compound & symmetry & case & functional & remark & result \\
\hline
LaRu$_{2}$Ga$_{2}$B & No. 123 & Li$_\text{Ga}$ defect, substituted fraction x = 1/8 & r2SCAN+SOC & doubtful: it includes the strain energy of another functional's geometry & energy of substitution 1.4 eV \\
Cu2Cr3SbSe8 & R-3m & neutral Se vacancy (next to 2 Cr, 1 Cu and 1 Sb), 28-atom cell, from the pure elements & r2SCAN & - & defect formation enthalpy ΔH$_{f}$ 2.0 eV \\
chalcopyrite zinc germanium phosphide & - & Se$_\text{P}$ defect, substituted fraction x = 1/16 & r2SCAN & - & lattice parameter along the a axis 5.464 Å; c-axis length 10.82 Å; average bond length at the dopant site (4 nearest neighbors) 2.514 Å; volume change per atom 1.454 % \\
TaRhCo$_{4}$ & No. 216 & Hf$_\text{Ta}$ defect, substituted fraction x = 1/4 & r2SCAN+rVV10 & - & density of states within about 0.4 eV of the Fermi energy 1.013 states/eV per atom; spin polarization P close to the Fermi level -58.42 %; total magnetization of the cell 28.42 Bohr magnetons; highest spin magnetic moment among all atomic sites 1.859 Bohr magnetons \\